Computed values

RuSi2 [Cmce]; GW (G₀W₀@r2SCAN); calculated fundamental gap including spin–orbit effects 0.91 eV
PbTmCuSe3 [Pnma]; DFT-HSE06 (remark: 4f levels left out); calculated fundamental gap including spin–orbit effects 1.57 eV; calculated Eg^dir (with SOC) 1.86 eV
TlPbDyBr6 [P-31c]; DFT-HSE06 (remark: 4f levels left out); calculated fundamental gap including spin–orbit effects 3.59 eV; calculated Eg^dir (with SOC) 3.59 eV
BiIrSe [P213]; GW (G₀W₀@r2SCAN); calculated fundamental gap including spin–orbit effects 0.85 eV
Cd2SnO4 (cadmium orthostannate) [Pbam]; GW (G₀W₀@r2SCAN); calculated fundamental gap including spin–orbit effects 2.27 eV